Simulation summary

When PdPt5V4 (space group P4/mmm, tetragonal) is calculated with MS1, the mean density of states in a window of roughly ±0.2 eV centred on E_F is 0.655 states/eV per atom.

When GeNiPtSi (space group P4mm, tetragonal) is calculated with TM, the mean density of states in a window of roughly ±0.2 eV centred on E_F is 0.254 states/eV per atom and the mean Fermi speed is 5.999 10⁵ m/s.

When SSe3SnTe2Zr2 (space group Cm, monoclinic) is calculated with OFR2, the mean density of states in a window of roughly ±0.2 eV centred on E_F is 0.242 states/eV per atom.

When CsHgCl3 (space group Pm-3m) (on the lattice of CsPbCl3) is calculated with r²SCAN, the mean density of states in a window of roughly ±0.2 eV centred on E_F is 0.155 states/eV per atom, the isotropic shear modulus μ (Hill approximation) is 6.39 GPa, the modulus of elasticity (Hill average) is 16.01 GPa, the elastic stiffness coefficient c11 is 16.41 GPa, the elastic stiffness coefficient c12 is 7.97 GPa and the Poisson's ratio (Hill) is 0.253.

When Ge2IrPd3Si2 (space group P4mm, tetragonal) is calculated with r²SCAN, the mean density of states in a window of roughly ±0.2 eV centred on E_F is 0.190 states/eV per atom.

We ran HSE12s on AuCdPd2Zn (space group Cmcm, orthorhombic) and found that its mean density of states in a window of roughly ±0.2 eV centred on E_F is 0.236 states/eV per atom.

When Pd5Pt4 (space group C2/m, monoclinic) is calculated with r²SCAN, the mean density of states in a window of roughly ±0.2 eV centred on E_F is 1.808 states/eV per atom.

We ran WC on Al5NiPtRu3 (space group P4mm, tetragonal) (shear strain of +1.5% between the [001] and [100] directions) and found that its mean density of states in a window of roughly ±0.2 eV centred on E_F is 0.432 states/eV per atom.

We ran v2-sregTM on CaLaSe2 (space group P4/mmm) (-0.75% biaxial strain in the (001) plane) and found that its mean density of states in a window of roughly ±0.2 eV centred on E_F is 0.345 states/eV per atom and its mean Fermi speed is 7.041 10⁵ m/s.

We ran WC on HfMo2Si4Ti (space group Pmm2, orthorhombic) and found that its mean density of states in a window of roughly ±0.2 eV centred on E_F is 0.464 states/eV per atom.

When BaGeRhSr (space group R3m, rhombohedral) ((0001) plane strained biaxially by -3%, remaining dimensions unchanged) is calculated with PBEsol, the mean density of states in a window of roughly ±0.2 eV centred on E_F is 1.069 states/eV per atom, the total energy per atom referenced to zero strain is 18.91 meV atom⁻¹ and the average in-plane stress (σ_xx + σ_yy)/2 (tensile > 0) is -3.132 GPa.

When Mn2Ge (space group P63/mmc) (+1.5% biaxial strain in the (0001) plane) is calculated with MS2, the mean density of states in a window of roughly ±0.2 eV centred on E_F is 0.541 states/eV per atom, the DOS spin polarization near E_F is -26.35 % and the highest spin moment of any atom is 2.829 μ_B.

We ran PBEsol+SOC on L12 Ni3Pt and found that its mean density of states in a window of roughly ±0.2 eV centred on E_F is 1.672 states/eV per atom, its highest spin moment of any atom is 0.635 μ_B and its largest orbital moment magnitude on any atom is 0.096 μ_B.

We ran PBEsol on Ag2CaGa4Y (space group Amm2, orthorhombic) ([100] axis strained uniaxially by -1.5%) and found that its mean density of states in a window of roughly ±0.2 eV centred on E_F is 0.308 states/eV per atom, its total energy per atom referenced to zero strain is 1.582 meV atom⁻¹ and its axial stress under uniaxial loading (tensile positive) is -1.567 GPa.

When Co4Cu3 (space group I4/mmm, tetragonal) is calculated with PBEsol, the mean density of states in a window of roughly ±0.2 eV centred on E_F is 0.907 states/eV per atom, the DOS spin polarization near E_F is -63.61 % and the highest spin moment of any atom is 1.553 μ_B.

When InBAsSb (space group P4/mmm) is calculated with HSE12, the mean density of states in a window of roughly ±0.2 eV centred on E_F is 0.335 states/eV per atom and the mean Fermi speed is 13.16 10⁵ m/s.